Calculated properties

Crystal	Space group	Case	Theory	Remark	Result	lab value
FeTaTe3	P2_1/m, No. 11	-	r2SCAN	doubtful: it includes the strain energy of another functional's geometry	enthalpy of formation -0.3 eV/atom	-
BeCu2PbSe4	I-42m, No. 121	-	WC	-	density of states within about 0.2 eV of the Fermi energy 0.387 states/eV per atom	-
PbGe3Si6	Imm2, No. 44	-	PBEsol	-	lowest zone-centre optic mode frequency (negative when imaginary) 29.88 cm⁻¹	-
Bi4P2Se3	P-3m1, No. 164	-	rVV10	doubtful: the gap is so narrow that the bands may be crossed or inverted	calculated energy band gap 0.1 eV	-
CsRbLiInH6	P3m1	+0.8% biaxial strain in the (0001) plane	PET-MAD-S 1.6 (machine-learned potential)	-	energy difference ΔE with respect to the unstrained lattice 0.305 meV/atom; half-trace of the in-plane stress tensor (compression negative) 0.344 GPa	-
Sc2HfIr2	P-3m1, No. 164	-	LAK	-	density of states within about 0.2 eV of the Fermi energy 0.562 states/eV per atom	-
Ti6AlSb2	P-62m, No. 189	-	SevenNet-l3i5 (machine-learned potential)	doubtful: it relaxed to a cell whose proportions differ from the given one's by over 8%	compression modulus 116 GPa	-
K3SbS3	R3m, No. 160	-	HISS	-	calculated energy band gap 3.9 eV	-
MgO	P3m1	-	HSE06	-	calculated min. direct gap 5.238 eV	MgO (Fm-3m): band gap = 7.83 eV
BaLaAl2Ge2	P-3m1, No. 164	-	PET-OMat-S (machine-learned potential)	-	enthalpy of formation -0.6 eV/atom	-
TaPd	P4/nmm, No. 129	+1.6% uniaxial strain along [100], other dimensions held	r2SCAN	-	lowest zone-centre optic mode frequency (negative when imaginary) 128.6 cm⁻¹	-
Ti2PdB2	Cmmm, No. 65	-	r2SCAN	without LO-TO splitting	ω_max(Γ) 839 cm⁻¹	-